Calculated properties

La$_2$RuIr$_3$ (space group P6$_3$/mmc), In-on-Ir substitution, 5.56% In-doped by r2SCAN → lattice constant a 5.470 Å, lattice parameter c 8.933 Å, average of the 6 shortest interatomic distances from the doping site 2.776 Å, relative variation of the volume per atom 1.194 %
ordered Cd$_{0.4}$Hg$_{0.4}$Zn$_{0.2}$S(100) slab (space group I$\bar{4}$m2), d$_{slab}$ = 4.0 Å by PBEsol → surface formation energy 0.30 J m⁻²